Task: estimate the scalar-relativistic CCSD(T) result for an isolated system of one neutral nickel atom and one neutral tantalum atom (state: lowest found, energy reference: free atoms) (remark: not checked against measurements).
Answer: energy relative to the separated atoms at R = 0.35 Å 7311.9 eV and energy relative to the separated atoms at R = 0.7 Å 706.4 eV

Q: What does scalar-relativistic CCSD(T) give for an isolated system of one neutral iron atom and one neutral xenon atom (state: lowest found, energy reference: free atoms) (remark: not checked against measurements; less sure, as one determinant describes the pair poorly)?
A: The energy relative to the separated atoms at R = 1.2 Å is 72.29 eV and the energy relative to the separated atoms at R = 2.4 Å is 1.368 eV.

Q: What does scalar-relativistic Hartree-Fock give for an isolated system of one neutral cadmium atom and one neutral cesium atom (state: lowest found, energy reference: free atoms) (remark: not checked against measurements)?
A: The energy relative to the separated atoms at R = 2.4 Å is 3.874 eV, the energy relative to the separated atoms at R = 2.6 Å is 2.562 eV, the energy relative to the separated atoms at R = 2.8 Å is 1.728 eV, the energy relative to the separated atoms at R = 3 Å is 1.133 eV, the energy relative to the separated atoms at R = 3.25 Å is 0.664 eV and the energy relative to the separated atoms at R = 3.5 Å is 0.386 eV.

Task: estimate the scalar-relativistic ωB97M-V result for an isolated system of one neutral phosphorus atom and one neutral rubidium atom (state: lowest found, energy reference: free atoms) (remark: not checked against measurements).
Answer: energy relative to the separated atoms at R = 1.8 Å 4.520 eV, energy relative to the separated atoms at R = 2 Å 1.955 eV, energy relative to the separated atoms at R = 2.2 Å 0.725 eV, energy relative to the separated atoms at R = 2.4 Å -0.226 eV and energy relative to the separated atoms at R = 2.6 Å -0.860 eV